Crystal & Space group & Functional & Volume by a learned potential, on a structure that it relaxed and DFT didn't [Å³ per atom] & Formation energy by a learned potential, on a structure that it relaxed and DFT didn't [eV per atom] & Energy above rivals by a learned potential, on a structure that it relaxed and DFT didn't [meV per atom] \\
\hline
tetragonal NaCaMgPd₁₃Si₂ & P4mm & a learned potential, on a structure that the potential relaxed and DFT didn't & 15.42 & -0.474 & 67 \\
Bi4Rh6O19 & I23 & a learned potential, on a structure that the potential relaxed and DFT didn't & 11.60 & -0.842 & 122 \\
monoclinic Sc₄Hf₄C₉ & P2/m & a learned potential, on a structure that the potential relaxed and DFT didn't & 13.11 & -0.697 & 114 \\
rhombohedral Cs₃Zn₂Sb₂ & R3̄m & a learned potential, on a structure that the potential relaxed and DFT didn't & 42.27 & -0.397 & 78 \\
Cs2PbW3O12 & P4332 & a learned potential, on a structure that the potential relaxed and DFT didn't & 15.64 & -2.080 & 26 \\
tetragonal KLa₂Os₂Ge₂O & P4/nmm & a learned potential, on a structure that the potential relaxed and DFT didn't & 22.05 & -0.901 & 234 \\
Zn2Ta2O7 & C2/c & a learned potential, on a structure that the potential relaxed and DFT didn't & 13.41 & -2.554 & 93 \\
tetragonal SrAg₂Ge & I4/mcm & a learned potential, on a structure that the potential relaxed and DFT didn't & 26.72 & -0.071 & 280 \\